Relaxed structures from a DFT study of these cases:
- a 2-atom W cluster on bare monoclinic WO3(001)
- a single W adatom on bare monoclinic WO3(001)
- a 3-atom W cluster on bare monoclinic WO3(001)
- a 4-atom W cluster on bare monoclinic WO3(001)
- a 5-atom W cluster on bare monoclinic WO3(001)
- a 6-atom W cluster on bare monoclinic WO3(001)

They can include metastable forms and reference structures, such as a clean host or a free molecule. Learned potentials proposed many of the starting structures, and made any amorphous part.

A slab (O96W37, net moment 0.4 μB), relaxed in r2SCAN+rVV10 with the first 64 atoms held:
133
Lattice="10.4162 0 0 -0.0416 10.4161 0 0 0 34.3" pbc="T T F"
O 4.424 1.112 2
O 9.318 1.441 2.007
O 9.612 6.32 2
O 4.089 6.649 2.007
W 4.149 1.048 3.661
W 9.276 1.123 3.662
O 8.126 4.812 3.746
O 2.88 4.854 3.699
W 4.048 6.331 3.662
W 9.336 6.256 3.661
O 2.897 10.02 3.746
O 8.067 10.062 3.699
O 2.665 2.281 3.782
O 5.56 5.126 3.781
O 7.852 7.489 3.782
O 0.332 10.335 3.781
O 7.857 2.3 4.171
O 0.109 2.528 4.24
O 5.28 2.56 4.194
O 0.368 5.108 4.168
O 2.628 7.508 4.171
O 5.297 7.736 4.24
O 0.051 7.768 4.194
O 5.555 10.316 4.168
W 1.564 3.659 4.407
W 6.673 3.763 4.408
W 6.751 8.867 4.407
W 1.444 8.971 4.408
O 9.296 0.739 5.964
O 3.805 1.02 5.976
O 4.067 5.947 5.964
O 8.992 6.228 5.976
O 1.916 3.687 6.095
O 6.723 4.072 6.104
O 7.103 8.895 6.095
O 1.494 9.28 6.104
W 4.214 0.994 7.665
W 9.344 1.102 7.664
O 0.459 2.131 7.727
O 5.624 2.179 7.666
O 8.207 2.538 7.728
O 0.05 4.708 7.725
W 9.402 6.202 7.665
W 4.115 6.31 7.664
O 5.646 7.339 7.727
O 0.395 7.387 7.666
O 2.978 7.746 7.728
O 5.237 9.916 7.725
O 3.039 2.491 8.233
O 5.211 4.751 8.222
O 2.626 5.152 8.223
O 8.226 7.699 8.233
O -0.018 9.959 8.222
O 7.813 10.36 8.223
W 1.601 3.622 8.293
W 6.707 3.694 8.293
O 7.883 5.107 8.284
W 6.788 8.83 8.293
W 1.478 8.902 8.293
O 2.654 10.315 8.284
O 4.554 1.029 9.857
O 9.432 1.367 9.868
O 9.741 6.237 9.857
O 4.203 6.575 9.868
O 6.714 3.27 9.997
O 1.208 3.57 10.004
O 1.504 8.476 9.993
O 6.396 8.788 10.001
O 2.999 4.731 11.543
W 4.236 0.994 11.557
W 9.411 0.973 11.554
O 8.27 4.672 11.581
W 4.174 6.194 11.556
W 9.408 6.208 11.561
O 7.917 7.349 11.634
O 3.055 9.9 11.632
O 8.193 9.932 11.574
O 2.744 2.126 11.659
O 5.666 5.042 11.712
O 0.434 10.245 11.666
O 7.948 2.106 12.097
W 1.585 3.578 12.115
W 6.831 3.594 12.118
O 0.426 5.041 12.137
O 2.724 7.318 12.119
O 0.093 7.659 12.15
W 1.593 8.807 12.139
O 5.629 10.263 12.126
O 0.152 2.396 12.19
O 5.326 2.46 12.15
O 5.329 7.613 12.184
W 6.772 8.782 12.151
O 9.346 0.521 13.716
O 4.131 5.71 13.714
O 8.841 6.084 13.675
O 3.822 0.924 13.794
O 2.005 3.568 13.898
O 7.096 8.781 13.942
O 1.663 9.162 13.914
O 6.945 3.864 13.957
O 0.506 5.151 15.334
W 9.435 6.267 15.297
O 0.031 7.773 15.296
W 9.428 0.913 15.383
O 0.173 2.389 15.362
W 4.177 6.125 15.373
W 4.109 1.006 15.474
O 5.282 7.644 15.489
O 5.329 2.45 15.643
O 2.729 7.336 15.573
O 8.01 2.092 15.795
W 1.598 3.587 15.84
W 6.781 3.56 15.88
W 1.6 8.822 15.915
W 6.705 8.841 15.939
O 5.564 10.292 15.851
O 5.672 5.117 15.97
O 3.042 4.805 16.131
O 7.91 7.196 16.085
O 8.219 9.944 16.056
O 0.377 10.305 16.07
O 2.764 2.147 16.156
O 8.579 4.654 16.181
O 3.035 9.972 16.152
O 0.874 3.705 17.545
O 1.334 8.304 17.643
O 6.73 3.499 17.748
O 6.559 8.498 17.734
W 9.678 4.809 17.853
W 7.787 6.967 18.237
W 10.273 7.101 18.287
W 7.628 4.617 19.076
W 9.023 6.362 20.237

A slab (O96W37, net moment 0.4 μB), relaxed in r2SCAN+rVV10 with the first 64 atoms held:
133
Lattice="10.4162 0 0 -0.0416 10.4161 0 0 0 34.3" pbc="T T F"
O 4.424 1.112 2
O 9.318 1.441 2.007
O 9.612 6.32 2
O 4.089 6.649 2.007
W 4.149 1.048 3.661
W 9.276 1.123 3.662
O 8.126 4.812 3.746
O 2.88 4.854 3.699
W 4.048 6.331 3.662
W 9.336 6.256 3.661
O 2.897 10.02 3.746
O 8.067 10.062 3.699
O 2.665 2.281 3.782
O 5.56 5.126 3.781
O 7.852 7.489 3.782
O 0.332 10.335 3.781
O 7.857 2.3 4.171
O 0.109 2.528 4.24
O 5.28 2.56 4.194
O 0.368 5.108 4.168
O 2.628 7.508 4.171
O 5.297 7.736 4.24
O 0.051 7.768 4.194
O 5.555 10.316 4.168
W 1.564 3.659 4.407
W 6.673 3.763 4.408
W 6.751 8.867 4.407
W 1.444 8.971 4.408
O 9.296 0.739 5.964
O 3.805 1.02 5.976
O 4.067 5.947 5.964
O 8.992 6.228 5.976
O 1.916 3.687 6.095
O 6.723 4.072 6.104
O 7.103 8.895 6.095
O 1.494 9.28 6.104
W 4.214 0.994 7.665
W 9.344 1.102 7.664
O 0.459 2.131 7.727
O 5.624 2.179 7.666
O 8.207 2.538 7.728
O 0.05 4.708 7.725
W 9.402 6.202 7.665
W 4.115 6.31 7.664
O 5.646 7.339 7.727
O 0.395 7.387 7.666
O 2.978 7.746 7.728
O 5.237 9.916 7.725
O 3.039 2.491 8.233
O 5.211 4.751 8.222
O 2.626 5.152 8.223
O 8.226 7.699 8.233
O -0.018 9.959 8.222
O 7.813 10.36 8.223
W 1.601 3.622 8.293
W 6.707 3.694 8.293
O 7.883 5.107 8.284
W 6.788 8.83 8.293
W 1.478 8.902 8.293
O 2.654 10.315 8.284
O 4.554 1.029 9.857
O 9.432 1.367 9.868
O 9.741 6.237 9.857
O 4.203 6.575 9.868
O 6.721 3.282 9.999
O 1.216 3.579 10.004
O 1.502 8.489 9.998
O 6.403 8.774 10.002
O 8.197 9.934 11.545
W 4.222 0.989 11.556
W 9.413 0.994 11.56
O 2.735 2.141 11.64
O 3.019 4.745 11.588
O 8.266 4.684 11.626
W 4.188 6.219 11.56
W 9.411 6.195 11.556
O 5.664 5.053 11.732
O 7.923 7.341 11.69
O 3.033 9.892 11.653
O 0.435 10.246 11.714
O 7.951 2.111 12.109
O 5.317 2.457 12.141
W 1.603 3.588 12.129
W 6.811 3.59 12.137
O 0.434 5.049 12.112
O 2.725 7.322 12.13
O 0.089 7.659 12.123
W 6.79 8.807 12.141
O 5.628 10.27 12.097
O 0.155 2.403 12.205
O 5.338 7.627 12.194
W 1.574 8.799 12.161
O 9.323 0.476 13.694
O 3.78 0.893 13.701
O 9.004 6.102 13.737
O 4.171 5.784 13.791
O 1.993 3.624 13.908
O 7.109 8.869 13.936
O 6.906 3.878 13.953
O 1.588 9.032 13.986
W 9.542 0.922 15.346
O 0.602 1.99 15.343
W 4.172 0.956 15.369
O 5.664 2.107 15.378
W 9.357 6.136 15.409
W 4.261 6.061 15.469
O 0.156 4.679 15.603
O 0.475 7.232 15.626
O 8.451 2.417 15.718
O 5.696 7.276 15.66
O 5.287 9.938 15.746
W 6.814 3.547 15.91
W 1.669 3.581 15.891
O 3.145 7.564 15.879
W 6.792 8.76 15.925
O 8.341 7.631 15.957
W 1.69 8.661 15.956
O 2.736 10.226 16.032
O 7.891 0.056 16.095
O 3.163 2.375 16.052
O 2.798 5.035 16.124
O -0.033 9.843 16.14
O 5.377 4.707 16.158
O 8.029 5.011 16.156
O 6.814 2.87 17.629
O 1.244 3.335 17.661
O 6.732 8.746 17.748
W 8.109 1.363 17.838
O 1.411 8.669 17.778
W 10.358 9.972 18.195
W 0.026 1.973 18.426
W 8.147 9.487 18.961
W 8.918 1.052 20.142

A slab (O96W37, net moment 0.5 μB), relaxed in r2SCAN+rVV10 with the first 64 atoms held:
133
Lattice="10.4162 0 0 -0.0416 10.4161 0 0 0 34.3" pbc="T T F"
O 4.424 1.112 2
O 9.318 1.441 2.007
O 9.612 6.32 2
O 4.089 6.649 2.007
W 4.149 1.048 3.661
W 9.276 1.123 3.662
O 8.126 4.812 3.746
O 2.88 4.854 3.699
W 4.048 6.331 3.662
W 9.336 6.256 3.661
O 2.897 10.02 3.746
O 8.067 10.062 3.699
O 2.665 2.281 3.782
O 5.56 5.126 3.781
O 7.852 7.489 3.782
O 0.332 10.335 3.781
O 7.857 2.3 4.171
O 0.109 2.528 4.24
O 5.28 2.56 4.194
O 0.368 5.108 4.168
O 2.628 7.508 4.171
O 5.297 7.736 4.24
O 0.051 7.768 4.194
O 5.555 10.316 4.168
W 1.564 3.659 4.407
W 6.673 3.763 4.408
W 6.751 8.867 4.407
W 1.444 8.971 4.408
O 9.296 0.739 5.964
O 3.805 1.02 5.976
O 4.067 5.947 5.964
O 8.992 6.228 5.976
O 1.916 3.687 6.095
O 6.723 4.072 6.104
O 7.103 8.895 6.095
O 1.494 9.28 6.104
W 4.214 0.994 7.665
W 9.344 1.102 7.664
O 0.459 2.131 7.727
O 5.624 2.179 7.666
O 8.207 2.538 7.728
O 0.05 4.708 7.725
W 9.402 6.202 7.665
W 4.115 6.31 7.664
O 5.646 7.339 7.727
O 0.395 7.387 7.666
O 2.978 7.746 7.728
O 5.237 9.916 7.725
O 3.039 2.491 8.233
O 5.211 4.751 8.222
O 2.626 5.152 8.223
O 8.226 7.699 8.233
O -0.018 9.959 8.222
O 7.813 10.36 8.223
W 1.601 3.622 8.293
W 6.707 3.694 8.293
O 7.883 5.107 8.284
W 6.788 8.83 8.293
W 1.478 8.902 8.293
O 2.654 10.315 8.284
O 4.554 1.029 9.857
O 9.432 1.367 9.868
O 9.741 6.237 9.857
O 4.203 6.575 9.868
O 6.74 3.307 10.015
O 1.18 3.579 10.019
O 1.541 8.501 10.007
O 6.347 8.814 10.007
W 9.4 0.94 11.541
W 4.197 1.047 11.544
O 3.026 4.703 11.498
W 4.173 6.146 11.549
O 7.859 7.35 11.497
O 8.223 9.908 11.493
O 2.68 2.084 11.569
W 9.355 6.27 11.568
O 3.105 9.885 11.65
O 8.288 4.701 11.743
O 5.684 5.073 11.736
O 0.481 10.305 11.679
O 0.098 7.736 12.008
O 7.922 2.072 12.068
O 5.266 2.495 12.081
W 1.52 3.59 12.057
O 0.462 5.08 12.147
O 2.708 7.3 12.08
W 1.624 8.802 12.072
W 6.715 8.808 12.073
O 5.659 10.31 12.114
O 0.1 2.426 12.204
W 6.833 3.57 12.153
O 5.307 7.636 12.2
O 9.017 6.479 13.583
O 9.224 0.445 13.693
O 3.993 5.725 13.72
O 3.854 0.947 13.775
O 2.099 3.472 13.801
O 7.176 8.834 13.848
O 6.807 3.695 13.944
O 1.672 9.124 13.882
O 1.133 6.919 14.834
O 0.407 2.039 15.145
O 5.481 7.44 15.133
O 0.337 4.66 15.234
W 9.753 6.308 15.198
W 9.471 0.861 15.347
W 4.203 6.008 15.409
W 4.149 0.934 15.465
O 8.364 4.744 15.59
O 5.46 2.266 15.688
W 1.676 3.413 15.738
W 1.699 8.49 15.77
W 6.623 8.677 15.792
O 5.513 10.103 15.833
O 8.223 2.072 15.935
W 6.871 3.542 16.011
O 2.933 4.744 16.032
O 8.131 7.244 15.992
O 2.924 9.944 16.036
O 5.601 5.01 16.067
O 2.904 2.095 16.237
O 3.193 7.346 16.22
O 8.259 9.825 16.16
O 0.288 10.119 16.23
W 9.684 8.447 16.669
W 9.534 4.41 17.186
O 0.805 3.45 17.408
O 6.531 8.199 17.541
O 1.066 8.036 17.602
O 6.462 3.368 17.874
W 7.811 6.605 18.03
W 10.18 6.549 18.277
W 7.745 4.326 18.848

A slab (O96W37, net moment 2 μB), relaxed in r2SCAN+rVV10 with the first 64 atoms held:
133
Lattice="10.4162 0 0 -0.0416 10.4161 0 0 0 34.3" pbc="T T F"
O 4.424 1.112 2
O 9.318 1.441 2.007
O 9.612 6.32 2
O 4.089 6.649 2.007
W 4.149 1.048 3.661
W 9.276 1.123 3.662
O 8.126 4.812 3.746
O 2.88 4.854 3.699
W 4.048 6.331 3.662
W 9.336 6.256 3.661
O 2.897 10.02 3.746
O 8.067 10.062 3.699
O 2.665 2.281 3.782
O 5.56 5.126 3.781
O 7.852 7.489 3.782
O 0.332 10.335 3.781
O 7.857 2.3 4.171
O 0.109 2.528 4.24
O 5.28 2.56 4.194
O 0.368 5.108 4.168
O 2.628 7.508 4.171
O 5.297 7.736 4.24
O 0.051 7.768 4.194
O 5.555 10.316 4.168
W 1.564 3.659 4.407
W 6.673 3.763 4.408
W 6.751 8.867 4.407
W 1.444 8.971 4.408
O 9.296 0.739 5.964
O 3.805 1.02 5.976
O 4.067 5.947 5.964
O 8.992 6.228 5.976
O 1.916 3.687 6.095
O 6.723 4.072 6.104
O 7.103 8.895 6.095
O 1.494 9.28 6.104
W 4.214 0.994 7.665
W 9.344 1.102 7.664
O 0.459 2.131 7.727
O 5.624 2.179 7.666
O 8.207 2.538 7.728
O 0.05 4.708 7.725
W 9.402 6.202 7.665
W 4.115 6.31 7.664
O 5.646 7.339 7.727
O 0.395 7.387 7.666
O 2.978 7.746 7.728
O 5.237 9.916 7.725
O 3.039 2.491 8.233
O 5.211 4.751 8.222
O 2.626 5.152 8.223
O 8.226 7.699 8.233
O -0.018 9.959 8.222
O 7.813 10.36 8.223
W 1.601 3.622 8.293
W 6.707 3.694 8.293
O 7.883 5.107 8.284
W 6.788 8.83 8.293
W 1.478 8.902 8.293
O 2.654 10.315 8.284
O 4.554 1.029 9.857
O 9.432 1.367 9.868
O 9.741 6.237 9.857
O 4.203 6.575 9.868
O 6.754 3.29 10.02
O 1.19 3.602 10.019
O 1.532 8.507 10.014
O 6.382 8.811 10.019
W 9.44 0.942 11.545
W 4.204 6.159 11.546
W 4.21 1.029 11.556
O 2.704 2.104 11.585
O 3.044 4.706 11.553
W 9.408 6.246 11.559
O 7.877 7.331 11.579
O 8.245 9.916 11.56
O 8.307 4.692 11.715
O 5.708 5.074 11.656
O 3.093 9.886 11.722
O 0.501 10.299 11.666
W 1.545 3.593 12.041
O 7.937 2.081 12.098
O 5.299 2.496 12.106
W 6.851 3.571 12.108
O 0.456 5.118 12.114
O 2.7 7.284 12.091
O 0.064 7.734 12.065
W 1.619 8.778 12.141
W 6.74 8.795 12.072
O 5.662 10.307 12.12
O 0.108 2.454 12.155
O 5.298 7.649 12.176
O 9.45 0.58 13.692
O 3.786 1.028 13.732
O 4.171 5.742 13.681
O 9.019 6.321 13.699
O 1.946 3.522 13.848
O 6.849 3.851 13.932
O 7.156 8.785 13.859
O 1.596 8.998 13.949
O 0.471 5.087 15.298
W 9.44 0.92 15.374
W 4.088 1.013 15.423
W 4.219 6.128 15.353
W 9.428 6.165 15.376
O 5.317 7.65 15.455
O 5.616 10.335 15.502
O 7.944 2.077 15.559
O 2.78 7.334 15.643
O 0.103 2.435 15.665
W 1.621 3.6 15.752
W 6.71 8.907 15.799
O 5.268 2.424 15.855
W 6.747 3.504 15.899
O 3.072 4.782 16.032
O 5.663 5.09 15.984
O 7.91 7.281 16.038
O 0.092 7.593 15.974
W 1.687 8.842 16.014
O 0.461 10.284 15.954
O 2.715 2.077 16.052
O 8.431 4.702 16.095
O 8.259 10.001 16.054
O 3.168 9.947 16.192
O 6.551 8.677 17.624
O 7.055 3.512 17.724
O 1.231 3.822 17.653
O 1.51 8.496 17.805
W 7.962 7.301 18.042
W 8.452 4.873 18.128
W 0.071 7.123 18.118
W 0.368 4.783 18.965
W 9.176 6.43 20.023

A slab (O96W37, net moment 0.7 μB), relaxed in r2SCAN+rVV10 with the first 64 atoms held:
133
Lattice="10.4162 0 0 -0.0416 10.4161 0 0 0 34.3" pbc="T T F"
O 4.424 1.112 2
O 9.318 1.441 2.007
O 9.612 6.32 2
O 4.089 6.649 2.007
W 4.149 1.048 3.661
W 9.276 1.123 3.662
O 8.126 4.812 3.746
O 2.88 4.854 3.699
W 4.048 6.331 3.662
W 9.336 6.256 3.661
O 2.897 10.02 3.746
O 8.067 10.062 3.699
O 2.665 2.281 3.782
O 5.56 5.126 3.781
O 7.852 7.489 3.782
O 0.332 10.335 3.781
O 7.857 2.3 4.171
O 0.109 2.528 4.24
O 5.28 2.56 4.194
O 0.368 5.108 4.168
O 2.628 7.508 4.171
O 5.297 7.736 4.24
O 0.051 7.768 4.194
O 5.555 10.316 4.168
W 1.564 3.659 4.407
W 6.673 3.763 4.408
W 6.751 8.867 4.407
W 1.444 8.971 4.408
O 9.296 0.739 5.964
O 3.805 1.02 5.976
O 4.067 5.947 5.964
O 8.992 6.228 5.976
O 1.916 3.687 6.095
O 6.723 4.072 6.104
O 7.103 8.895 6.095
O 1.494 9.28 6.104
W 4.214 0.994 7.665
W 9.344 1.102 7.664
O 0.459 2.131 7.727
O 5.624 2.179 7.666
O 8.207 2.538 7.728
O 0.05 4.708 7.725
W 9.402 6.202 7.665
W 4.115 6.31 7.664
O 5.646 7.339 7.727
O 0.395 7.387 7.666
O 2.978 7.746 7.728
O 5.237 9.916 7.725
O 3.039 2.491 8.233
O 5.211 4.751 8.222
O 2.626 5.152 8.223
O 8.226 7.699 8.233
O -0.018 9.959 8.222
O 7.813 10.36 8.223
W 1.601 3.622 8.293
W 6.707 3.694 8.293
O 7.883 5.107 8.284
W 6.788 8.83 8.293
W 1.478 8.902 8.293
O 2.654 10.315 8.284
O 4.554 1.029 9.857
O 9.432 1.367 9.868
O 9.741 6.237 9.857
O 4.203 6.575 9.868
O 6.741 3.255 9.999
O 1.221 3.547 10.024
O 1.504 8.478 9.988
O 6.436 8.756 10.028
W 9.435 0.961 11.547
O 3.04 4.695 11.514
W 4.243 0.981 11.56
O 8.331 4.665 11.584
W 4.187 6.169 11.562
W 9.436 6.194 11.563
O 3.084 9.89 11.63
O 8.28 9.897 11.555
O 0.494 10.298 11.638
O 2.732 2.108 11.704
O 5.712 5.069 11.666
O 7.923 7.304 11.773
O 5.704 10.31 12
O 7.965 2.057 12.1
O 5.324 2.478 12.13
W 1.596 3.57 12.098
W 6.851 3.579 12.099
O 0.51 5.075 12.071
O 2.728 7.318 12.084
O 0.081 7.68 12.085
W 6.777 8.799 12.087
O 0.144 2.427 12.216
O 5.344 7.646 12.196
W 1.592 8.804 12.166
O 4.051 5.699 13.612
O 3.934 0.738 13.685
O 9.174 5.991 13.735
O 9.47 0.383 13.788
O 7.034 3.897 13.845
O 1.954 3.608 13.934
O 1.526 9.084 13.896
O 7.076 9.077 13.905
O 5.544 7.567 15.052
O 5.802 2.003 15.183
W 4.151 6.318 15.252
W 4.091 0.844 15.41
W 9.49 0.815 15.445
O 8.5 2.396 15.415
W 9.408 6.149 15.438
O 2.969 7.663 15.544
O 5.609 4.903 15.565
O 0.576 1.949 15.667
O 0.158 4.632 15.711
O 8.347 7.693 15.691
W 6.818 8.72 15.809
W 1.569 3.505 15.86
W 7.034 3.529 15.858
O 0.421 7.197 15.947
O 3.263 2.415 15.964
O 2.854 5.112 16.108
O 2.681 10.261 16.071
O 5.368 10.079 16.155
W 1.527 8.716 16.282
O 0.005 9.861 16.278
O 7.835 0.038 16.371
O 8.163 5.098 16.355
W 6.266 1.444 16.979
W 5.867 5.834 17.285
O 6.409 7.72 17.396
O 1.854 3.422 17.701
O 7.584 2.743 17.818
W 3.689 5 17.938
O 1.796 8.477 17.938
W 3.86 2.562 17.989
W 5.944 3.567 18.52

A slab (O96W37, net moment 0.1 μB), relaxed in PBEsol with the first 64 atoms held:
133
Lattice="10.4162 0 0 -0.0416 10.4161 0 0 0 34.3" pbc="T T F"
O 4.424 1.112 2
O 9.318 1.441 2.007
O 9.612 6.32 2
O 4.089 6.649 2.007
W 4.149 1.048 3.661
W 9.276 1.123 3.662
O 8.126 4.812 3.746
O 2.88 4.854 3.699
W 4.048 6.331 3.662
W 9.336 6.256 3.661
O 2.897 10.02 3.746
O 8.067 10.062 3.699
O 2.665 2.281 3.782
O 5.56 5.126 3.781
O 7.852 7.489 3.782
O 0.332 10.335 3.781
O 7.857 2.3 4.171
O 0.109 2.528 4.24
O 5.28 2.56 4.194
O 0.368 5.108 4.168
O 2.628 7.508 4.171
O 5.297 7.736 4.24
O 0.051 7.768 4.194
O 5.555 10.316 4.168
W 1.564 3.659 4.407
W 6.673 3.763 4.408
W 6.751 8.867 4.407
W 1.444 8.971 4.408
O 9.296 0.739 5.964
O 3.805 1.02 5.976
O 4.067 5.947 5.964
O 8.992 6.228 5.976
O 1.916 3.687 6.095
O 6.723 4.072 6.104
O 7.103 8.895 6.095
O 1.494 9.28 6.104
W 4.214 0.994 7.665
W 9.344 1.102 7.664
O 0.459 2.131 7.727
O 5.624 2.179 7.666
O 8.207 2.538 7.728
O 0.05 4.708 7.725
W 9.402 6.202 7.665
W 4.115 6.31 7.664
O 5.646 7.339 7.727
O 0.395 7.387 7.666
O 2.978 7.746 7.728
O 5.237 9.916 7.725
O 3.039 2.491 8.233
O 5.211 4.751 8.222
O 2.626 5.152 8.223
O 8.226 7.699 8.233
O -0.018 9.959 8.222
O 7.813 10.36 8.223
W 1.601 3.622 8.293
W 6.707 3.694 8.293
O 7.883 5.107 8.284
W 6.788 8.83 8.293
W 1.478 8.902 8.293
O 2.654 10.315 8.284
O 4.554 1.029 9.857
O 9.432 1.367 9.868
O 9.741 6.237 9.857
O 4.203 6.575 9.868
O 6.74 3.297 10.021
O 1.25 3.546 10.046
O 1.501 8.517 10.003
O 6.47 8.755 10.049
W 4.274 0.973 11.573
W 9.414 1.008 11.565
O 3.055 4.706 11.567
O 8.327 4.693 11.634
W 4.163 6.227 11.581
W 9.472 6.193 11.58
O 8.287 9.911 11.597
O 2.744 2.107 11.735
O 5.699 5.092 11.723
O 3.084 9.905 11.669
O 0.488 10.328 11.692
O 7.934 7.312 11.817
O 2.712 7.34 12.044
O 5.715 10.315 11.997
O 7.96 2.084 12.088
O 5.326 2.485 12.126
W 1.619 3.562 12.063
W 6.826 3.627 12.103
O 0.523 5.086 12.056
O 0.081 7.702 12.061
W 6.806 8.792 12.08
O 0.14 2.447 12.206
O 5.34 7.667 12.194
W 1.57 8.848 12.177
O 4.018 5.803 13.635
O 3.964 0.755 13.704
O 9.457 0.436 13.815
O 9.265 6.054 13.761
O 7.012 3.89 13.874
O 1.519 9.037 13.924
O 7.051 9.093 13.932
O 1.919 3.595 13.959
O 5.49 7.626 15.08
O 5.772 2.03 15.228
W 4.134 6.336 15.309
W 4.085 0.845 15.437
W 9.463 0.834 15.487
O 8.469 2.411 15.457
W 9.419 6.17 15.486
O 5.587 4.928 15.577
O 0.536 1.963 15.742
O 0.165 4.66 15.733
O 2.923 7.639 15.693
O 8.323 7.708 15.694
W 1.564 3.508 15.831
W 6.801 8.735 15.813
W 7.015 3.562 15.868
O 3.236 2.402 16.015
O 2.862 5.069 16.11
O 0.372 7.214 16.146
O 2.672 10.242 16.069
O 5.373 10.101 16.198
O -0.018 9.877 16.305
O 7.811 0.058 16.413
O 8.162 5.108 16.36
W 1.503 8.737 16.381
W 6.251 1.461 17.005
W 5.846 5.836 17.306
O 6.391 7.708 17.401
O 1.893 3.475 17.74
O 7.553 2.768 17.841
W 3.636 4.967 17.944
W 3.829 2.595 18
O 1.769 8.602 18.056
W 5.932 3.591 18.54

A slab (O96W37), relaxed in rev-vdW-DF2 with the first 64 atoms held:
133
Lattice="10.4162 0 0 -0.0416 10.4161 0 0 0 34.3" pbc="T T F"
O 4.424 1.112 2
O 9.318 1.441 2.007
O 9.612 6.32 2
O 4.089 6.649 2.007
W 4.149 1.048 3.661
W 9.276 1.123 3.662
O 8.126 4.812 3.746
O 2.88 4.854 3.699
W 4.048 6.331 3.662
W 9.336 6.256 3.661
O 2.897 10.02 3.746
O 8.067 10.062 3.699
O 2.665 2.281 3.782
O 5.56 5.126 3.781
O 7.852 7.489 3.782
O 0.332 10.335 3.781
O 7.857 2.3 4.171
O 0.109 2.528 4.24
O 5.28 2.56 4.194
O 0.368 5.108 4.168
O 2.628 7.508 4.171
O 5.297 7.736 4.24
O 0.051 7.768 4.194
O 5.555 10.316 4.168
W 1.564 3.659 4.407
W 6.673 3.763 4.408
W 6.751 8.867 4.407
W 1.444 8.971 4.408
O 9.296 0.739 5.964
O 3.805 1.02 5.976
O 4.067 5.947 5.964
O 8.992 6.228 5.976
O 1.916 3.687 6.095
O 6.723 4.072 6.104
O 7.103 8.895 6.095
O 1.494 9.28 6.104
W 4.214 0.994 7.665
W 9.344 1.102 7.664
O 0.459 2.131 7.727
O 5.624 2.179 7.666
O 8.207 2.538 7.728
O 0.05 4.708 7.725
W 9.402 6.202 7.665
W 4.115 6.31 7.664
O 5.646 7.339 7.727
O 0.395 7.387 7.666
O 2.978 7.746 7.728
O 5.237 9.916 7.725
O 3.039 2.491 8.233
O 5.211 4.751 8.222
O 2.626 5.152 8.223
O 8.226 7.699 8.233
O -0.018 9.959 8.222
O 7.813 10.36 8.223
W 1.601 3.622 8.293
W 6.707 3.694 8.293
O 7.883 5.107 8.284
W 6.788 8.83 8.293
W 1.478 8.902 8.293
O 2.654 10.315 8.284
O 4.554 1.029 9.857
O 9.432 1.367 9.868
O 9.741 6.237 9.857
O 4.203 6.575 9.868
O 6.738 3.269 10.023
O 1.226 3.543 10.044
O 1.503 8.485 10.004
O 6.446 8.749 10.051
O 3.084 4.656 11.532
W 4.264 0.966 11.577
W 9.429 0.976 11.565
O 8.366 4.639 11.628
W 4.171 6.186 11.576
W 9.464 6.183 11.582
O 8.316 9.864 11.58
O 2.707 2.062 11.732
O 5.739 5.104 11.714
O 3.124 9.851 11.656
O 0.528 10.338 11.677
O 7.9 7.266 11.817
O 5.746 10.338 12.018
O 7.938 2.03 12.121
W 1.615 3.553 12.112
W 6.841 3.595 12.121
O 0.554 5.106 12.081
O 2.692 7.281 12.086
O 0.052 7.717 12.09
W 6.793 8.783 12.099
O 0.114 2.455 12.247
O 5.297 2.502 12.154
O 5.31 7.676 12.225
W 1.585 8.819 12.19
O 3.943 0.721 13.717
O 4.027 5.708 13.652
O 9.475 0.352 13.832
O 9.238 6.016 13.777
O 7.036 3.887 13.894
O 1.539 9.057 13.935
O 1.967 3.597 13.969
O 7.064 9.078 13.951
O 5.566 7.522 15.095
O 5.825 1.962 15.234
W 4.156 6.284 15.311
W 4.108 0.833 15.452
W 9.505 0.784 15.502
O 8.522 2.381 15.472
W 9.444 6.14 15.5
O 5.563 4.835 15.646
O 0.608 1.901 15.704
O 0.162 4.597 15.747
O 2.99 7.654 15.65
O 8.378 7.701 15.741
W 1.589 3.472 15.9
W 7.051 3.52 15.898
W 6.828 8.702 15.851
O 3.315 2.436 16.029
O 0.449 7.163 16.107
O 2.679 10.265 16.137
O 2.86 5.093 16.218
O 5.367 10.048 16.217
O 7.838 0.024 16.442
O 8.172 5.096 16.403
W 1.556 8.705 16.408
O 0.009 9.83 16.367
W 6.279 1.419 17.05
W 5.878 5.802 17.361
O 6.413 7.7 17.45
O 1.844 3.37 17.773
O 7.598 2.717 17.892
W 3.693 4.989 18.043
W 3.866 2.583 18.052
O 1.842 8.501 18.08
W 5.979 3.549 18.62
